{"formula": "CuHfSnO5", "sg": "Cmc2_1, No. 36", "xc": "r2SCAN+rVV10", "theoretical band gap [eV]": 1.60}
{"formula": "Zr3Se5", "sg": "Fddd, No. 70", "xc": "r2SCAN+rVV10", "theoretical band gap [eV]": 0.00}
{"formula": "Ba3B2", "sg": "C2/m, No. 12", "xc": "r2SCAN", "theoretical band gap [eV]": 0.00}
{"formula": "Ni2FeF7", "sg": "P-1", "xc": "r2SCAN+U", "theoretical band gap [eV]": 3.21}
{"formula": "Cu2HgBeO5", "sg": "C2/m, No. 12", "xc": "r2SCAN+rVV10", "theoretical band gap [eV]": 0.00}
{"formula": "CaTa3O6", "sg": "Immm, No. 71", "xc": "r2SCANh", "theoretical band gap [eV]": 0.00}
{"formula": "TlMgGaF6", "sg": "Imma, No. 74", "xc": "HSE06", "theoretical band gap [eV]": 6.70}
{"formula": "CeCrCoB6", "sg": "Imm2, No. 44", "xc": "r2SCAN", "theoretical band gap [eV]": 0.00}
{"formula": "NiPd4Se", "sg": "Cmmm, No. 65", "xc": "PBEsol", "theoretical band gap [eV]": 0.00}
{"formula": "WB2O5", "sg": "P21/c", "xc": "HSE06", "theoretical band gap [eV]": 1.69}
{"formula": "NaRuSiO5", "sg": "C2/c, No. 15", "xc": "r2SCAN", "theoretical band gap [eV]": 1.00}
{"formula": "NiW2O6", "sg": "P21/c", "xc": "r2SCAN", "theoretical band gap [eV]": 1.01}
{"formula": "HfFeAs2", "sg": "Pnma, No. 62", "case": "no spin", "xc": "r2SCAN+rVV10", "theoretical band gap [eV]": 0.00}
{"formula": "Ba3IrO6", "sg": "C2/m, No. 12", "xc": "HSE06", "theoretical band gap [eV]": 1.95}
{"formula": "GeSb2Se5", "sg": "P2_1/m, No. 11", "xc": "HSE06+D3", "theoretical band gap [eV]": 1.03}
{"formula": "CuAsO3", "sg": "Pnna, No. 52", "xc": "HSE06", "theoretical band gap [eV]": 2.22}
{"formula": "BeB2O4", "sg": "Pmn2_1, No. 31", "xc": "HSE06", "theoretical band gap [eV]": 9.72}
{"formula": "Mg2(CH2O2N)(BO3)", "sg": "C2, No. 5", "xc": "HSE06", "theoretical band gap [eV]": 6.53}
{"formula": "Fe8O9(OH)6", "sg": "C2, No. 5", "xc": "r2SCAN+U+rVV10", "theoretical band gap [eV]": 2.34}
{"formula": "MnRhGe", "sg": "P6_3/mmc, No. 194", "xc": "r2SCAN", "theoretical band gap [eV]": 0.00}
{"formula": "MnWSiS6", "sg": "I222, No. 23", "xc": "r2SCAN+rVV10", "theoretical band gap [eV]": 0.81}
{"formula": "CoTa2O7", "sg": "C2/m, No. 12", "xc": "HSE06+D3", "theoretical band gap [eV]": 2.84}
{"formula": "Y2CoVN4", "sg": "P2_1/c, No. 14", "case": "no spin", "xc": "r2SCAN", "theoretical band gap [eV]": 0.00}
{"formula": "Pt4Si", "sg": "P4/nmm, No. 129", "xc": "r2SCAN", "theoretical band gap [eV]": 0.00}